Calculated properties

Compound, Space group, System, Method, Remark, Result
"the first transition state in the aqueous cleavage of the Si-C bond of Si(OH)3-C6H5 (a cluster model of a low-k film, as made or after a plasma) by HF2⁻", -, "3 further explicit waters, etchant at 1 mol/L, associative path; at this point: Si-F forms", B3LYP-D4/C-PCM, -, length of the Si–C bond to the leaving group 1.855 Å; abs(ν_imag) 168 1/cm; length of the partially formed Si-F bond 2.272 Å; ∠(incoming group···central atom–leaving group) 84 °
amorphous InGaZnO4 of low density (5.53 g/cm³), -, H on metal at an O vacancy holding one H (charge -1; with two electrons trapped on metals), DFT (r2SCAN), "such values missed their lab check, which had only other elements; a learned potential made the glass; some sites may ionize in a larger cell; some sites aren't minima in HSE06; some sites include a lasting rearrangement of the glass; most sites are probably less stable than at charge +1", "²H C_Q magnitude (mean of 29 sites) 0.063 MHz; ²H nuclear quadrupole coupling constant C_Q (absolute value, minimum over 29 sites) 0.023 MHz; ²H C_Q magnitude (max. of 29 sites) 0.090 MHz; 1σ scatter of absolute ²H C_Q values over 29 sites 0.017 MHz; size of the quadrupole coupling C_Q of ²H, mean over the 6 sites where it's bonded to 1 Ga 0.073 MHz"
Al-doped wurtzite Zn0.67Mg0.33O with Al on 8.33% of cation sites and charge-compensating vacancies on 4.17% of cation sites, -, "zero stress, one Zn26Mg16Al4O48 SQS supercell, coherent switching path through the planar layered-hexagonal structure", DFT (r2SCAN), -, Ps along c (ΔP/2) 75.4 μC/cm²
gaseous Ru(vtms)(CO)3, -, name: tricarbonyl(vinyltrimethylsilane)ruthenium, r²SCAN-D4//ωB97X-D3(BJ), not checked against measurements, VIE 7.69 eV; adiabatic IE 7.19 eV; electron affinity at the fixed neutral geometry 0.53 eV; adiabatic EA (anion rearranges during geometry optimization) 1.90 eV; anion vertical detachment energy (after anion rearrangement) 2.43 eV
titanium nitride, Fm-3m, "open step edge running parallel to [11-2] on N-terminated (111) terraces, (243) vicinal surface, unreconstructed, single-layer step, terrace 8.9 Å, second-lowest edge termination in PBEsol at midway chemical potentials, lowest-coordinated atom N with 2 neighbours, zero net excess relative to bulk and terraces", DFT (PBEsol), such dipoles came out smaller than the few measured ones, dipole moment per step-edge period μ_step (positive for a work function decrease) 0.728 D
tungsten carbide, P-6m2, "WC structure, strained along the (0001) normal, in-plane lattice vectors fixed", DFT (r2SCAN), past the first instability in r2SCAN, Cauchy stress at 33% tensile strain 109.5 GPa
antiferrodistortive strontium titanate, -, "Co_Ti, charge -1, spin 2, about C1 symmetry, nucleus: Ti with 6 O at 1.88 to 2.05 Å, 3.89 Å from the atom with the most spin", DD-PBE0 on HSE06 geometries, hardly checked against measurements for such a metal; the ground state is unsure; some of the distortion may be the host's own, isotropic HFCC of titanium-47 -0.92 MHz; dipolar hyperfine constant T for ⁴⁷Ti (A∥ = a_iso + 2T) -0.36 MHz
amorphous InGaO_x (In/Ga = 1/5), -, "O atom (bonded to 3 Ga; 2.79 Å from the defect) at an O vacancy (charge +2; the missing O was bonded to 3 Ga; nearest metals Ga at 2.1 Å, Ga at 2.5 Å, Ga at 2.8 Å, Ga at 3.1 Å and Ga at 3.2 Å)", LAK on r²SCAN geometries, such values missed their lab check; a learned potential made the glass, ¹⁷O quadrupole coupling constant (C_Q) 5.31 MHz
the reaction SiH4* → SiH3* + H* on Si-terminated CoSi2(111) precovered with 5.4 Co per nm², -, 1.12 nm² cell, harmonic transition-state theory on rev-vdW-DF2, this method missed its lab check on clean surfaces' barriers; no saddle was found on the path, "log10 of the reverse rate constant in s⁻¹ at 300 °C, per site at unit coverages 5.2; reactive sticking coefficient at 300 °C (log10) 0.0"
gas-phase proton-transfer reaction GeClI3 + HI → GeI4 + HCl, -, -, transition-state theory with Eckart tunneling on ωB97M-V//ωB97X-D3(BJ), this method missed its lab check on rates, "log10 rate constant (cm3 molecule-1 s-1, 100 °C, high-P limit) -34.5; log10 rate constant (cm3 molecule-1 s-1, 200 °C, high-P limit) -30.0; log10 rate constant (cm3 molecule-1 s-1, 300 °C, high-P limit) -27.1; log10 rate constant (cm3 molecule-1 s-1, 400 °C, high-P limit) -25.1"
amorphous oxide with a metal composition of In:Ga:Zn = 3:2:1, -, "O atom (bonded to 3 In and 1 Ga; to 3 In without the defect; 2.24 Å from the defect) at an O vacancy holding two H (charge +2; as one H on metal and a hydroxyl; the missing O was bonded to 1 In, 1 Ga and 1 Zn; nearest metals Zn at 1.9 Å, Ga at 1.9 Å, In at 2.3 Å, Ga at 3.3 Å and In at 3.7 Å)", LAK on r²SCAN geometries, such values missed their lab check; a learned potential made the glass, ¹⁷O quadrupole coupling constant (C_Q) -1.68 MHz
niobium, Im-3m, "suspended (110)-oriented film, 1.17 nm in thickness,, 5-atomic-layer slab, ordered N adsorption on the top side at a coverage of 6.4 × 10¹⁴ atoms/cm²", RPBE on rescaled r²SCAN geometries, this method missed its lab check on elements' work functions, average work function of the top and bottom surfaces 4.39 eV
c-boron nitride, -, "C_B-H_i complex, charge +1, spin 1/2, about C3v symmetry, nucleus: N with 4 B at 1.53 to 1.57 Å, 3.69 Å from the atom with the most spin, mean of 3 alike", r²SCAN on HSE06 geometries, in a test radical the isotropic part was over 25% off the all-electron value, isotropic ¹⁴N hfcc 3.71 MHz; ¹⁴N anisotropic hyperfine constant b (A∥ = a + 2b) 0.51 MHz
bare AlN(10-10), -, "F atom (in BF2; bonded to B, and to Al of the surface) of reacted BF3 (split into BF2 (on Al and N) and F (on Al)), coverage 1.08 per nm²", HSE06 ΔSCF on r²SCAN+rVV10 geometries, not checked against measurements; other products may be lower, F 1s binding energy minus that of F bonded to B in gaseous BF3 -1.60 eV
"hydroxylated monoclinic HfO2(-111) surface (2.3 terminal OH/nm², 2.3 bridging OH/nm²)", -, "C atom (in C11H19O2; bonded to O and 2 C; one of 2 alike) of reacted 2,2,6,6-tetramethyl-3,5-heptanedione (enol) (split into C11H19O2 (on Hf) and H (on O)), adsorbed at a surface density of 0.57 × 10¹⁴ per cm²", r²SCAN ΔSCF on r²SCAN+rVV10 geometries, "its lab check passed, but had no case like this; other products may be lower", "C 1s binding energy (referenced to the vacuum level of the adsorbate-free surface, calibrated to one measured line) 291.91 eV"
gallium nitride, P63mc, "Be interstitial at an a-type TED, Burgers vector 1/3⟨11-20⟩, line along [0001], glide plane (1-100), core structure: 5/7 ring, one defect per 10.4 Å of line", DFT (r2SCAN), -, "Be nearest-neighbour distance at the dislocation core (q = 0) 1.54 Å; Löwdin atomic charge of Be at the dislocation core (defect charge state 0) 1.58 e; distance r from the core center, most stable site, charge state 0 0.2 Å; excess Voronoi volume, in the undecorated dislocation core, of the lowest-energy site for defect charge 0 -1.6 %"
"Si(111), with one H on each top Si atom", -, "ordered monolayer of the alkene C13H24 (Si-H* + R-CH=CH2 → Si-CH2CH2R*, R = undec-10-enyl)", optB88-vdW on rev-vdW-DF2 geometries, "not checked against measurements; a small difference, which magnifies errors", differential reaction energy per molecule from 3.13 to 3.91 molecules/nm² (negative = favorable) -3.1 eV; differential reaction energy per molecule from 3.91 to 5.21 molecules/nm² (negative = favorable) 0.5 eV
Si/Ti-terminated TiSi(210) with H in a subsurface interstitial position, -, "axes b < c < a, 1.0 H atoms/nm², most stable site 2.15 to 4.3 Å deep", rev-vdW-DF2, this method missed its lab check on pure metals, absorption energy of H relative to ½ H2(g) (negative = exothermic) 0.08 eV; energy relative to the H adatom 0.33 eV
β-ZrF4(100) with one ZrF4 adunit, -, "reaction Zr* + F* + NH3(g) → Zr(NH2)* + HF(g) at the added Zr atom (originally bonded to 6 F), lateral cell area of 1.54 nm²", HSE06-D3(BJ)//r²SCAN+rVV10, not checked against measurements, reaction energy of the ligand's uptake 0.64 eV
Ir(acac)(CO)2(a) → Ir(acac)(CO)(a) + CO(a) over Ir(111) carrying a preadsorbed B layer of 23.0 per nm², -, "1.61 nm² cell, acac: acetylacetonate", harmonic transition-state theory on rev-vdW-DF2, "this method missed its lab check on clean surfaces' barriers; the layer has a lower arrangement that the search missed; the barrier may be far too high, as the path may not begin at the reactant's lowest pose; the surface itself rearranges; the search may have missed a lower arrangement of the layer; may be too fast, as any rise to the separated fragments isn't counted", "log10(k1/s⁻¹), forward step, T = 200 °C 6.8; log10(k1/s⁻¹), forward step, T = 300 °C 8.1; log10(k1/s⁻¹), forward step, T = 400 °C 9.1; reactive sticking coefficient at 300 °C (log10) 0.0"
gas-phase abstraction Sc(acac)3 + OH → Sc(CH3C(O)CHC(CH2)O)(acac)2 + H2O, -, acac: acetylacetonate, ωB97M-V//ωB97X-D3(BJ), -, Eckart tunnelling factor κ at 100 °C for the highest TS 1; Eckart tunnelling factor κ at 200 °C for the highest TS 1; Eckart tunnelling factor κ at 300 °C for the highest TS 1; Eckart tunnelling factor κ at 400 °C for the highest TS 1
free-standing (110)-cut membrane of rutile-structured SnO2 (P42/mnm) comprising 6 cationic layers, -, "2×1 cell, bare, 1 Ti_Sn per 43 Å² cell, dopants in the outermost cation layer", r²SCAN+rVV10, not checked against measurements, effective coordination number averaged over Ti sites 4.3; average bond length d_avg at the Ti site 1.916 Å; avg. Ti partial charge (Bader) 2.30 e; average change in bond vectors far from the dopants 0.00 Å
zinc-blende gallium arsenide, F-43m, "O_As-Si_As complex, charge -1, spin 1/2, about C1 symmetry, nucleus: As with 4 Ga at 2.44 to 2.46 Å, 2.46 Å from the atom with the most spin", hybrid DFT (HSE06), this charge is never the stable one; the isotropic part lacks core polarization; in a test radical the isotropic part was over 25% off the all-electron value, Fermi contact hyperfine constant of ⁷⁵As 95.5 MHz; ⁷⁵As anisotropic hyperfine constant b (A∥ = a + 2b) 15.6 MHz
hydroxylated α-Al2O3(0001) (15.3 bridging OH nm⁻²), -, "reaction O-H* + Zr(MeCp)2Me(OMe) → O-Zr(MeCp)2(OMe)* + CH4 (first ligand exchange), periodic cell with a 1.37 nm² cross section", RPBE//r²SCAN+rVV10, not checked against measurements, "adsorption energy prior to reaction (negative values indicate binding) 0.48 eV; ΔE_rxn (separated reactants → separated products) 0.30 eV; ΔE (separated reactants → adsorbed products, before desorption) 0.37 eV; energy of desorption of the volatile reaction product -0.07 eV"